Relaxed structures from a DFT study of these cases:
- a 2-atom Mg cluster on Ta(110)
- a single Mg adatom on Ta(110)
- a 3-atom Mg cluster on Ta(110)
- a 4-atom Mg cluster on Ta(110)
- a 5-atom Mg cluster on Ta(110)
- a 6-atom Mg cluster on Ta(110)

They can include metastable forms and reference structures, such as a clean host or a free molecule. Learned potentials proposed many of the starting structures, and made any amorphous part.

A slab (Mg6Ta96), relaxed in r2SCAN+rVV10 with the first 48 atoms held:
102
Lattice="11.4114 -8.0691 0 7.6076 10.7588 0 0 0 25.5" pbc="T T F"
Ta 7.608 -5.379 2
Ta 10.46 -5.379 2
Ta 3.804 -2.69 2
Ta 6.657 -2.69 2
Ta 9.51 -2.69 2
Ta 12.362 -2.69 2
Ta 0 0 2
Ta 2.853 0 2
Ta 5.706 0 2
Ta 8.559 0 2
Ta 11.411 0 2
Ta 14.264 0 2
Ta 1.902 2.69 2
Ta 4.755 2.69 2
Ta 7.608 2.69 2
Ta 10.46 2.69 2
Ta 13.313 2.69 2
Ta 16.166 2.69 2
Ta 3.804 5.379 2
Ta 6.657 5.379 2
Ta 9.51 5.379 2
Ta 12.362 5.379 2
Ta 5.706 8.069 2
Ta 8.559 8.069 2
Ta 9.51 -6.724 4.329
Ta 5.706 -4.035 4.329
Ta 8.559 -4.035 4.329
Ta 11.411 -4.035 4.329
Ta 1.902 -1.345 4.329
Ta 4.755 -1.345 4.329
Ta 7.608 -1.345 4.329
Ta 10.46 -1.345 4.329
Ta 13.313 -1.345 4.329
Ta 0.951 1.345 4.329
Ta 3.804 1.345 4.329
Ta 6.657 1.345 4.329
Ta 9.51 1.345 4.329
Ta 12.362 1.345 4.329
Ta 15.215 1.345 4.329
Ta 2.853 4.035 4.329
Ta 5.706 4.035 4.329
Ta 8.559 4.035 4.329
Ta 11.411 4.035 4.329
Ta 14.264 4.035 4.329
Ta 4.755 6.724 4.329
Ta 7.608 6.724 4.329
Ta 10.46 6.724 4.329
Ta 6.657 9.414 4.329
Ta 7.6 -5.367 6.621
Ta 10.471 -5.393 6.639
Ta 3.805 -2.688 6.647
Ta 6.649 -2.687 6.641
Ta 9.492 -2.684 6.643
Ta 12.367 -2.705 6.636
Ta 11.406 0.015 6.636
Ta 14.282 -0.006 6.643
Ta 1.91 2.669 6.648
Ta 10.453 2.71 6.648
Ta 13.303 2.703 6.639
Ta 16.174 2.678 6.621
Ta 12.359 5.396 6.637
Ta 5.714 8.066 6.641
Ta 8.558 8.068 6.647
Ta 7.612 10.742 6.637
Ta 2.859 -0.006 6.651
Ta 5.709 0.001 6.655
Ta 8.55 0.008 6.658
Ta 4.757 2.686 6.654
Ta 7.606 2.693 6.654
Ta 3.812 5.371 6.658
Ta 6.654 5.378 6.655
Ta 9.504 5.386 6.651
Ta 11.433 -4.083 8.901
Ta 5.706 -4.035 8.944
Ta 8.517 -4.043 8.883
Ta 4.755 -1.352 8.896
Ta 7.601 -1.372 8.92
Ta 13.379 -1.42 8.856
Ta 10.395 -1.269 8.855
Ta 16.173 -1.318 8.92
Ta 0.938 1.314 8.905
Ta 3.836 1.321 8.896
Ta 6.651 1.362 8.899
Ta 9.523 1.392 8.941
Ta 12.341 1.393 8.901
Ta 15.257 1.353 8.883
Ta 2.84 3.988 8.941
Ta 5.711 4.018 8.899
Ta 17.139 3.989 8.862
Ta 8.527 4.058 8.896
Ta 11.425 4.066 8.905
Ta 14.243 4.08 8.862
Ta 7.607 6.731 8.896
Ta 10.451 6.743 8.893
Ta 6.657 9.414 8.944
Ta 9.519 9.396 8.893
Mg 10.726 -5.514 11.272
Mg 12.494 -2.772 11.349
Mg 9.422 -2.559 11.28
Mg 14.352 -0.131 11.28
Mg 11.276 0.085 11.349
Mg 13.046 2.825 11.272

A slab (Mg6Ta96), relaxed in r2SCAN+rVV10 with the first 48 atoms held:
102
Lattice="11.4114 -8.0691 0 7.6076 10.7588 0 0 0 25.5" pbc="T T F"
Ta 7.608 -5.379 2
Ta 10.46 -5.379 2
Ta 3.804 -2.69 2
Ta 6.657 -2.69 2
Ta 9.51 -2.69 2
Ta 12.362 -2.69 2
Ta 0 0 2
Ta 2.853 0 2
Ta 5.706 0 2
Ta 8.559 0 2
Ta 11.411 0 2
Ta 14.264 0 2
Ta 1.902 2.69 2
Ta 4.755 2.69 2
Ta 7.608 2.69 2
Ta 10.46 2.69 2
Ta 13.313 2.69 2
Ta 16.166 2.69 2
Ta 3.804 5.379 2
Ta 6.657 5.379 2
Ta 9.51 5.379 2
Ta 12.362 5.379 2
Ta 5.706 8.069 2
Ta 8.559 8.069 2
Ta 9.51 -6.724 4.329
Ta 5.706 -4.035 4.329
Ta 8.559 -4.035 4.329
Ta 11.411 -4.035 4.329
Ta 1.902 -1.345 4.329
Ta 4.755 -1.345 4.329
Ta 7.608 -1.345 4.329
Ta 10.46 -1.345 4.329
Ta 13.313 -1.345 4.329
Ta 0.951 1.345 4.329
Ta 3.804 1.345 4.329
Ta 6.657 1.345 4.329
Ta 9.51 1.345 4.329
Ta 12.362 1.345 4.329
Ta 15.215 1.345 4.329
Ta 2.853 4.035 4.329
Ta 5.706 4.035 4.329
Ta 8.559 4.035 4.329
Ta 11.411 4.035 4.329
Ta 14.264 4.035 4.329
Ta 4.755 6.724 4.329
Ta 7.608 6.724 4.329
Ta 10.46 6.724 4.329
Ta 6.657 9.414 4.329
Ta 7.611 -5.377 6.638
Ta 10.46 -5.379 6.629
Ta 3.824 -2.692 6.636
Ta 6.666 -2.696 6.645
Ta 9.508 -2.694 6.638
Ta 12.346 -2.698 6.636
Ta 0.004 0.007 6.633
Ta 2.866 -0.009 6.604
Ta 5.715 -0.018 6.636
Ta 1.897 2.684 6.633
Ta 4.773 2.688 6.646
Ta 16.168 2.708 6.636
Ta 8.566 8.053 6.646
Ta 15.201 -2.688 6.653
Ta 8.562 0.001 6.657
Ta 11.396 0.005 6.651
Ta 14.246 0.013 6.663
Ta 17.111 0.013 6.653
Ta 7.613 2.688 6.651
Ta 10.451 2.697 6.668
Ta 13.304 2.703 6.651
Ta 6.657 5.379 6.658
Ta 9.514 5.376 6.651
Ta 12.363 5.376 6.657
Ta 1.946 -1.35 8.845
Ta 3.824 1.306 8.844
Ta 9.53 -6.714 8.896
Ta 11.408 -4.058 8.896
Ta 5.736 -4.039 8.902
Ta 8.57 -4.043 8.88
Ta 4.762 -1.35 8.941
Ta 7.622 -1.371 8.902
Ta 13.237 -1.383 8.904
Ta 10.438 -1.341 8.915
Ta 16.044 -1.258 8.87
Ta 0.959 1.339 8.899
Ta 6.66 1.311 8.888
Ta 9.519 1.335 8.922
Ta 12.36 1.347 8.896
Ta 15.225 1.43 8.904
Ta 2.833 3.998 8.877
Ta 5.721 4.015 8.937
Ta 8.566 4.03 8.93
Ta 11.424 4.029 8.922
Ta 14.254 4.055 8.916
Ta 7.631 6.717 8.937
Ta 10.494 6.733 8.888
Ta 6.685 9.445 8.877
Mg 13.973 0.205 11.24
Mg 5.069 2.478 11.264
Mg 3.845 5.393 11.341
Mg 8.862 7.843 11.264
Mg 5.706 8.026 11.341
Mg 6.91 5.2 11.394

A slab (Mg6Ta96), relaxed in r2SCAN+rVV10 with the first 48 atoms held:
102
Lattice="11.4114 -8.0691 0 7.6076 10.7588 0 0 0 25.5" pbc="T T F"
Ta 7.608 -5.379 2
Ta 10.46 -5.379 2
Ta 3.804 -2.69 2
Ta 6.657 -2.69 2
Ta 9.51 -2.69 2
Ta 12.362 -2.69 2
Ta 0 0 2
Ta 2.853 0 2
Ta 5.706 0 2
Ta 8.559 0 2
Ta 11.411 0 2
Ta 14.264 0 2
Ta 1.902 2.69 2
Ta 4.755 2.69 2
Ta 7.608 2.69 2
Ta 10.46 2.69 2
Ta 13.313 2.69 2
Ta 16.166 2.69 2
Ta 3.804 5.379 2
Ta 6.657 5.379 2
Ta 9.51 5.379 2
Ta 12.362 5.379 2
Ta 5.706 8.069 2
Ta 8.559 8.069 2
Ta 9.51 -6.724 4.329
Ta 5.706 -4.035 4.329
Ta 8.559 -4.035 4.329
Ta 11.411 -4.035 4.329
Ta 1.902 -1.345 4.329
Ta 4.755 -1.345 4.329
Ta 7.608 -1.345 4.329
Ta 10.46 -1.345 4.329
Ta 13.313 -1.345 4.329
Ta 0.951 1.345 4.329
Ta 3.804 1.345 4.329
Ta 6.657 1.345 4.329
Ta 9.51 1.345 4.329
Ta 12.362 1.345 4.329
Ta 15.215 1.345 4.329
Ta 2.853 4.035 4.329
Ta 5.706 4.035 4.329
Ta 8.559 4.035 4.329
Ta 11.411 4.035 4.329
Ta 14.264 4.035 4.329
Ta 4.755 6.724 4.329
Ta 7.608 6.724 4.329
Ta 10.46 6.724 4.329
Ta 6.657 9.414 4.329
Ta 7.617 -5.376 6.646
Ta 10.48 -5.37 6.635
Ta 3.801 -2.667 6.639
Ta 12.37 -2.685 6.643
Ta 2.856 0.004 6.644
Ta 8.56 0.005 6.645
Ta 11.421 0.001 6.616
Ta 14.263 -0.003 6.649
Ta 17.11 -0.002 6.638
Ta 4.765 2.685 6.644
Ta 7.616 2.683 6.646
Ta 10.462 2.688 6.642
Ta 13.327 2.685 6.644
Ta 16.163 2.673 6.638
Ta 3.805 5.377 6.647
Ta 6.648 5.375 6.643
Ta 9.485 5.361 6.628
Ta 12.344 5.379 6.638
Ta 8.546 8.074 6.647
Ta 11.411 -8.065 6.65
Ta 6.641 -2.676 6.655
Ta 9.506 -2.701 6.652
Ta 5.712 0.003 6.652
Ta 1.913 2.69 6.653
Ta 9.589 -6.748 8.84
Ta 10.478 -1.347 8.848
Ta 10.356 6.744 8.82
Ta 11.426 -4.031 8.904
Ta 13.286 -1.351 8.931
Ta 1.882 -1.319 8.89
Ta 4.757 -1.336 8.928
Ta 7.597 -1.336 8.913
Ta 16.145 -1.337 8.881
Ta 0.995 1.328 8.904
Ta 3.812 1.347 8.884
Ta 6.694 1.332 8.91
Ta 12.399 1.333 8.883
Ta 15.207 1.346 8.927
Ta 9.531 1.364 8.907
Ta 2.874 4.045 8.896
Ta 5.734 4.01 8.877
Ta 8.57 4.026 8.924
Ta 14.356 4.027 8.897
Ta 11.421 4.053 8.917
Ta 7.559 6.725 8.897
Ta 13.17 6.736 8.877
Ta 6.662 9.388 8.891
Ta 8.541 -4.059 8.968
Mg 9.8 -2.863 11.279
Mg 11.594 5.906 11.334
Mg 8.314 -5.843 11.37
Mg 6.627 -2.912 11.36
Mg 13.169 3.012 11.365
Mg 13.787 5.472 13.244

A slab (Mg6Ta96), relaxed in r2SCAN+rVV10 with the first 48 atoms held:
102
Lattice="11.4114 -8.0691 0 7.6076 10.7588 0 0 0 25.5" pbc="T T F"
Ta 7.608 -5.379 2
Ta 10.46 -5.379 2
Ta 3.804 -2.69 2
Ta 6.657 -2.69 2
Ta 9.51 -2.69 2
Ta 12.362 -2.69 2
Ta 0 0 2
Ta 2.853 0 2
Ta 5.706 0 2
Ta 8.559 0 2
Ta 11.411 0 2
Ta 14.264 0 2
Ta 1.902 2.69 2
Ta 4.755 2.69 2
Ta 7.608 2.69 2
Ta 10.46 2.69 2
Ta 13.313 2.69 2
Ta 16.166 2.69 2
Ta 3.804 5.379 2
Ta 6.657 5.379 2
Ta 9.51 5.379 2
Ta 12.362 5.379 2
Ta 5.706 8.069 2
Ta 8.559 8.069 2
Ta 9.51 -6.724 4.329
Ta 5.706 -4.035 4.329
Ta 8.559 -4.035 4.329
Ta 11.411 -4.035 4.329
Ta 1.902 -1.345 4.329
Ta 4.755 -1.345 4.329
Ta 7.608 -1.345 4.329
Ta 10.46 -1.345 4.329
Ta 13.313 -1.345 4.329
Ta 0.951 1.345 4.329
Ta 3.804 1.345 4.329
Ta 6.657 1.345 4.329
Ta 9.51 1.345 4.329
Ta 12.362 1.345 4.329
Ta 15.215 1.345 4.329
Ta 2.853 4.035 4.329
Ta 5.706 4.035 4.329
Ta 8.559 4.035 4.329
Ta 11.411 4.035 4.329
Ta 14.264 4.035 4.329
Ta 4.755 6.724 4.329
Ta 7.608 6.724 4.329
Ta 10.46 6.724 4.329
Ta 6.657 9.414 4.329
Ta 7.625 -5.379 6.639
Ta 10.485 -5.36 6.627
Ta 3.808 -2.673 6.638
Ta 6.643 -2.685 6.644
Ta 9.508 -2.688 6.641
Ta 12.354 -2.683 6.647
Ta 15.205 -2.684 6.644
Ta 0.012 -0.005 6.647
Ta 2.86 0.003 6.639
Ta 5.707 0.004 6.648
Ta 8.548 -0.001 6.615
Ta 11.411 -0.005 6.645
Ta 1.911 2.694 6.643
Ta 4.754 2.693 6.648
Ta 7.6 2.685 6.644
Ta 16.169 2.668 6.639
Ta 9.49 5.37 6.635
Ta 12.353 5.376 6.646
Ta 5.703 8.066 6.644
Ta 14.258 -0.003 6.652
Ta 10.464 2.701 6.652
Ta 13.329 2.675 6.655
Ta 6.646 5.379 6.653
Ta 8.559 8.065 6.651
Ta 9.613 -6.741 8.82
Ta 9.49 1.347 8.847
Ta 10.383 6.747 8.84
Ta 8.548 -4.053 8.916
Ta 11.398 -4.027 8.926
Ta 14.234 -4.01 8.877
Ta 10.443 -1.365 8.905
Ta 1.896 -1.32 8.89
Ta 4.764 -1.344 8.926
Ta 7.571 -1.334 8.884
Ta 13.277 -1.334 8.912
Ta 16.159 -1.346 8.884
Ta 0.999 1.343 8.897
Ta 3.823 1.338 8.882
Ta 6.682 1.35 8.931
Ta 12.374 1.334 8.912
Ta 15.213 1.337 8.929
Ta 5.683 4.026 8.896
Ta 8.544 4.03 8.906
Ta 14.406 4.022 8.876
Ta 7.566 6.743 8.905
Ta 13.221 6.732 8.898
Ta 6.677 9.389 8.891
Ta 11.426 4.061 8.967
Mg 8.376 -5.908 11.333
Mg 10.182 2.847 11.277
Mg 6.791 -3.012 11.365
Mg 13.351 2.903 11.358
Mg 11.656 5.841 11.373
Mg 13.786 5.273 13.249

A slab (Mg6Ta96), relaxed in RPBE with the first 48 atoms held:
102
Lattice="11.5673 -8.1793 0 7.7115 10.9058 0 0 0 25.8483" pbc="T T F"
Ta 7.712 -5.453 2.027
Ta 10.603 -5.452 2.027
Ta 3.856 -2.727 2.027
Ta 6.748 -2.727 2.027
Ta 9.64 -2.727 2.027
Ta 12.531 -2.727 2.027
Ta 0 0 2.027
Ta 2.892 0 2.027
Ta 5.784 0 2.027
Ta 8.676 0 2.027
Ta 11.567 0 2.027
Ta 14.459 0 2.027
Ta 1.928 2.727 2.027
Ta 4.82 2.727 2.027
Ta 7.712 2.727 2.027
Ta 10.603 2.727 2.027
Ta 13.495 2.727 2.027
Ta 16.387 2.727 2.027
Ta 3.856 5.452 2.027
Ta 6.748 5.452 2.027
Ta 9.64 5.452 2.027
Ta 12.531 5.452 2.027
Ta 5.784 8.179 2.027
Ta 8.676 8.179 2.027
Ta 9.64 -6.816 4.388
Ta 5.784 -4.09 4.388
Ta 8.676 -4.09 4.388
Ta 11.567 -4.09 4.388
Ta 1.928 -1.363 4.388
Ta 4.82 -1.363 4.388
Ta 7.712 -1.363 4.388
Ta 10.603 -1.363 4.388
Ta 13.495 -1.363 4.388
Ta 0.964 1.363 4.388
Ta 3.856 1.363 4.388
Ta 6.748 1.363 4.388
Ta 9.64 1.363 4.388
Ta 12.531 1.363 4.388
Ta 15.423 1.363 4.388
Ta 2.892 4.09 4.388
Ta 5.784 4.09 4.388
Ta 8.676 4.09 4.388
Ta 11.567 4.09 4.388
Ta 14.459 4.09 4.388
Ta 4.82 6.816 4.388
Ta 7.712 6.816 4.388
Ta 10.603 6.816 4.388
Ta 6.748 9.542 4.388
Ta 10.614 -5.466 6.731
Ta 7.704 -5.441 6.712
Ta 3.857 -2.725 6.738
Ta 6.739 -2.724 6.733
Ta 9.621 -2.72 6.735
Ta 12.537 -2.742 6.728
Ta 2.898 -0.007 6.743
Ta 5.787 0.001 6.746
Ta 8.667 0.008 6.75
Ta 11.562 0.015 6.728
Ta 14.477 -0.006 6.735
Ta 1.936 2.706 6.739
Ta 4.822 2.723 6.746
Ta 7.71 2.73 6.746
Ta 10.595 2.747 6.739
Ta 13.485 2.74 6.731
Ta 16.395 2.714 6.712
Ta 6.745 5.452 6.747
Ta 9.633 5.46 6.743
Ta 12.527 5.47 6.729
Ta 5.792 8.177 6.733
Ta 8.675 8.178 6.738
Ta 7.716 10.889 6.729
Ta 3.864 5.445 6.75
Ta 8.633 -4.098 8.995
Ta 11.589 -4.139 9.014
Ta 4.82 -1.37 9.008
Ta 7.705 -1.39 9.033
Ta 13.562 -1.439 8.968
Ta 10.537 -1.287 8.967
Ta 16.393 -1.336 9.033
Ta 0.95 1.332 9.018
Ta 3.888 1.339 9.008
Ta 6.742 1.38 9.012
Ta 12.51 1.412 9.014
Ta 15.465 1.371 8.995
Ta 17.373 4.043 8.974
Ta 5.789 4.072 9.011
Ta 8.643 4.114 9.008
Ta 11.581 4.121 9.017
Ta 14.438 4.136 8.974
Ta 7.711 6.823 9.008
Ta 10.594 6.835 9.006
Ta 9.649 9.524 9.005
Ta 5.784 -4.09 9.057
Ta 9.653 1.41 9.054
Ta 2.878 4.043 9.054
Ta 6.748 9.543 9.057
Mg 10.872 -5.589 11.417
Mg 9.551 -2.594 11.425
Mg 14.548 -0.133 11.425
Mg 13.224 2.863 11.417
Mg 12.665 -2.81 11.495
Mg 11.43 0.086 11.495

A slab (Mg6Ta96), relaxed in PBEsol with the first 48 atoms held:
102
Lattice="11.3674 -8.038 0 7.5783 10.7173 0 0 0 25.4016" pbc="T T F"
Ta 7.579 -5.358 1.992
Ta 10.42 -5.358 1.992
Ta 3.789 -2.68 1.992
Ta 6.631 -2.68 1.992
Ta 9.473 -2.68 1.992
Ta 12.314 -2.68 1.992
Ta 0 0 1.992
Ta 2.842 0 1.992
Ta 5.684 0 1.992
Ta 8.526 0 1.992
Ta 11.367 0 1.992
Ta 14.209 0 1.992
Ta 1.895 2.68 1.992
Ta 4.737 2.68 1.992
Ta 7.579 2.68 1.992
Ta 10.42 2.68 1.992
Ta 13.262 2.68 1.992
Ta 16.104 2.68 1.992
Ta 3.789 5.358 1.992
Ta 6.631 5.358 1.992
Ta 9.473 5.358 1.992
Ta 12.314 5.358 1.992
Ta 5.684 8.038 1.992
Ta 8.526 8.038 1.992
Ta 9.473 -6.698 4.312
Ta 5.684 -4.019 4.312
Ta 8.526 -4.019 4.312
Ta 11.367 -4.019 4.312
Ta 1.895 -1.34 4.312
Ta 4.737 -1.34 4.312
Ta 7.579 -1.34 4.312
Ta 10.42 -1.34 4.312
Ta 13.262 -1.34 4.312
Ta 0.947 1.34 4.312
Ta 3.789 1.34 4.312
Ta 6.631 1.34 4.312
Ta 9.473 1.34 4.312
Ta 12.314 1.34 4.312
Ta 15.156 1.34 4.312
Ta 2.842 4.019 4.312
Ta 5.684 4.019 4.312
Ta 8.526 4.019 4.312
Ta 11.367 4.019 4.312
Ta 14.209 4.019 4.312
Ta 4.737 6.698 4.312
Ta 7.579 6.698 4.312
Ta 10.42 6.698 4.312
Ta 6.631 9.378 4.312
Ta 10.43 -5.368 6.61
Ta 7.574 -5.345 6.588
Ta 3.791 -2.678 6.622
Ta 6.624 -2.675 6.615
Ta 9.459 -2.674 6.617
Ta 12.318 -2.692 6.61
Ta 2.846 -0.004 6.625
Ta 5.687 0.002 6.627
Ta 8.519 0.009 6.63
Ta 11.364 0.013 6.609
Ta 14.223 -0.006 6.616
Ta 1.902 2.662 6.624
Ta 4.737 2.678 6.628
Ta 7.578 2.681 6.628
Ta 10.413 2.697 6.624
Ta 13.252 2.689 6.61
Ta 16.108 2.666 6.588
Ta 3.796 5.349 6.63
Ta 6.628 5.357 6.627
Ta 9.469 5.362 6.625
Ta 12.31 5.373 6.613
Ta 5.691 8.034 6.615
Ta 8.524 8.036 6.623
Ta 7.583 10.703 6.613
Ta 8.489 -4.029 8.848
Ta 13.314 -1.41 8.821
Ta 10.369 -1.269 8.821
Ta 15.193 1.35 8.848
Ta 17.061 3.973 8.809
Ta 14.199 4.065 8.809
Ta 11.384 -4.056 8.858
Ta 5.683 -4.017 8.895
Ta 7.573 -1.36 8.876
Ta 4.739 -1.343 8.855
Ta 16.11 -1.319 8.876
Ta 0.93 1.314 8.871
Ta 3.81 1.323 8.856
Ta 6.624 1.35 8.858
Ta 9.477 1.384 8.895
Ta 12.299 1.377 8.858
Ta 2.838 3.975 8.895
Ta 5.69 4.009 8.858
Ta 8.505 4.036 8.856
Ta 11.385 4.045 8.871
Ta 7.576 6.702 8.855
Ta 10.415 6.712 8.851
Ta 6.632 9.376 8.895
Ta 9.478 9.364 8.851
Mg 10.589 -5.478 11.21
Mg 9.363 -2.517 11.237
Mg 14.321 -0.163 11.237
Mg 13.094 2.797 11.21
Mg 12.447 -2.78 11.3
Mg 11.237 0.099 11.3

A slab (Mg6Ta96), relaxed in RPBE with the first 48 atoms held:
102
Lattice="11.5673 -8.1793 0 7.7115 10.9058 0 0 0 25.8483" pbc="T T F"
Ta 7.712 -5.453 2.027
Ta 10.603 -5.452 2.027
Ta 3.856 -2.727 2.027
Ta 6.748 -2.727 2.027
Ta 9.64 -2.727 2.027
Ta 12.531 -2.727 2.027
Ta 0 0 2.027
Ta 2.892 0 2.027
Ta 5.784 0 2.027
Ta 8.676 0 2.027
Ta 11.567 0 2.027
Ta 14.459 0 2.027
Ta 1.928 2.727 2.027
Ta 4.82 2.727 2.027
Ta 7.712 2.727 2.027
Ta 10.603 2.727 2.027
Ta 13.495 2.727 2.027
Ta 16.387 2.727 2.027
Ta 3.856 5.452 2.027
Ta 6.748 5.452 2.027
Ta 9.64 5.452 2.027
Ta 12.531 5.452 2.027
Ta 5.784 8.179 2.027
Ta 8.676 8.179 2.027
Ta 9.64 -6.816 4.388
Ta 5.784 -4.09 4.388
Ta 8.676 -4.09 4.388
Ta 11.567 -4.09 4.388
Ta 1.928 -1.363 4.388
Ta 4.82 -1.363 4.388
Ta 7.712 -1.363 4.388
Ta 10.603 -1.363 4.388
Ta 13.495 -1.363 4.388
Ta 0.964 1.363 4.388
Ta 3.856 1.363 4.388
Ta 6.748 1.363 4.388
Ta 9.64 1.363 4.388
Ta 12.531 1.363 4.388
Ta 15.423 1.363 4.388
Ta 2.892 4.09 4.388
Ta 5.784 4.09 4.388
Ta 8.676 4.09 4.388
Ta 11.567 4.09 4.388
Ta 14.459 4.09 4.388
Ta 4.82 6.816 4.388
Ta 7.712 6.816 4.388
Ta 10.603 6.816 4.388
Ta 6.748 9.542 4.388
Ta 11.567 -8.175 6.742
Ta 7.721 -5.448 6.737
Ta 10.621 -5.444 6.73
Ta 3.854 -2.707 6.734
Ta 6.734 -2.713 6.746
Ta 9.636 -2.736 6.745
Ta 12.535 -2.722 6.736
Ta 2.895 0.004 6.737
Ta 5.791 0.001 6.744
Ta 8.677 0.005 6.738
Ta 11.576 0.001 6.707
Ta 14.457 -0.002 6.741
Ta 17.344 -0.003 6.729
Ta 1.937 2.728 6.745
Ta 4.829 2.722 6.734
Ta 7.72 2.721 6.738
Ta 10.605 2.725 6.734
Ta 13.508 2.721 6.735
Ta 16.385 2.712 6.733
Ta 6.74 5.449 6.733
Ta 9.618 5.435 6.721
Ta 12.514 5.45 6.729
Ta 3.854 5.452 6.738
Ta 8.667 8.182 6.739
Ta 10.512 6.827 8.948
Ta 9.711 -6.834 8.969
Ta 11.574 -4.083 9.017
Ta 4.827 -1.357 9.039
Ta 7.697 -1.36 9.032
Ta 10.619 -1.362 8.966
Ta 13.47 -1.363 9.036
Ta 16.367 -1.359 8.988
Ta 1.913 -1.343 8.997
Ta 1.002 1.35 9.01
Ta 3.865 1.367 8.991
Ta 6.781 1.351 9.014
Ta 9.655 1.383 9.01
Ta 12.564 1.357 9
Ta 15.413 1.362 9.035
Ta 2.91 4.102 9.003
Ta 5.809 4.069 8.985
Ta 8.691 4.086 9.029
Ta 11.584 4.11 9.036
Ta 14.552 4.081 9.011
Ta 7.669 6.814 9.002
Ta 13.361 6.828 8.993
Ta 6.755 9.516 8.992
Ta 8.653 -4.12 9.08
Mg 9.919 -2.913 11.424
Mg 8.368 -5.89 11.535
Mg 6.717 -2.98 11.524
Mg 13.364 3.069 11.521
Mg 11.801 5.971 11.494
Mg 13.958 5.53 13.519

A slab (Mg6Ta96), relaxed in PBEsol with the first 48 atoms held:
102
Lattice="11.3674 -8.038 0 7.5783 10.7173 0 0 0 25.4016" pbc="T T F"
Ta 7.579 -5.358 1.992
Ta 10.42 -5.358 1.992
Ta 3.789 -2.68 1.992
Ta 6.631 -2.68 1.992
Ta 9.473 -2.68 1.992
Ta 12.314 -2.68 1.992
Ta 0 0 1.992
Ta 2.842 0 1.992
Ta 5.684 0 1.992
Ta 8.526 0 1.992
Ta 11.367 0 1.992
Ta 14.209 0 1.992
Ta 1.895 2.68 1.992
Ta 4.737 2.68 1.992
Ta 7.579 2.68 1.992
Ta 10.42 2.68 1.992
Ta 13.262 2.68 1.992
Ta 16.104 2.68 1.992
Ta 3.789 5.358 1.992
Ta 6.631 5.358 1.992
Ta 9.473 5.358 1.992
Ta 12.314 5.358 1.992
Ta 5.684 8.038 1.992
Ta 8.526 8.038 1.992
Ta 9.473 -6.698 4.312
Ta 5.684 -4.019 4.312
Ta 8.526 -4.019 4.312
Ta 11.367 -4.019 4.312
Ta 1.895 -1.34 4.312
Ta 4.737 -1.34 4.312
Ta 7.579 -1.34 4.312
Ta 10.42 -1.34 4.312
Ta 13.262 -1.34 4.312
Ta 0.947 1.34 4.312
Ta 3.789 1.34 4.312
Ta 6.631 1.34 4.312
Ta 9.473 1.34 4.312
Ta 12.314 1.34 4.312
Ta 15.156 1.34 4.312
Ta 2.842 4.019 4.312
Ta 5.684 4.019 4.312
Ta 8.526 4.019 4.312
Ta 11.367 4.019 4.312
Ta 14.209 4.019 4.312
Ta 4.737 6.698 4.312
Ta 7.579 6.698 4.312
Ta 10.42 6.698 4.312
Ta 6.631 9.378 4.312
Ta 11.367 -8.033 6.621
Ta 7.587 -5.353 6.619
Ta 10.438 -5.349 6.611
Ta 3.786 -2.659 6.612
Ta 6.617 -2.667 6.63
Ta 9.468 -2.69 6.626
Ta 12.321 -2.677 6.615
Ta 2.845 0.003 6.617
Ta 5.69 0.001 6.624
Ta 8.525 0.005 6.614
Ta 11.376 0 6.584
Ta 14.208 -0.002 6.619
Ta 17.044 0 6.612
Ta 1.904 2.679 6.626
Ta 4.745 2.674 6.618
Ta 7.586 2.674 6.619
Ta 10.422 2.68 6.612
Ta 13.275 2.676 6.617
Ta 16.1 2.666 6.611
Ta 9.451 5.343 6.603
Ta 3.789 5.357 6.622
Ta 6.623 5.356 6.617
Ta 12.297 5.357 6.613
Ta 8.514 8.044 6.617
Ta 9.549 -6.722 8.806
Ta 1.878 -1.317 8.849
Ta 10.438 -1.336 8.806
Ta 16.085 -1.329 8.841
Ta 3.796 1.339 8.844
Ta 12.346 1.327 8.84
Ta 5.708 3.997 8.836
Ta 10.323 6.717 8.79
Ta 13.128 6.707 8.841
Ta 6.635 9.356 8.849
Ta 8.505 -4.043 8.926
Ta 11.378 -4.014 8.867
Ta 4.742 -1.335 8.888
Ta 7.57 -1.329 8.877
Ta 13.238 -1.344 8.882
Ta 0.985 1.323 8.863
Ta 6.665 1.328 8.865
Ta 15.146 1.343 8.885
Ta 9.49 1.36 8.856
Ta 2.859 4.028 8.855
Ta 8.537 4.013 8.879
Ta 11.375 4.033 8.879
Ta 14.298 4.014 8.858
Ta 7.536 6.703 8.855
Mg 9.752 -2.845 11.223
Mg 8.281 -5.824 11.32
Mg 6.595 -2.896 11.308
Mg 13.12 2.992 11.304
Mg 11.554 5.874 11.286
Mg 13.735 5.441 13.206
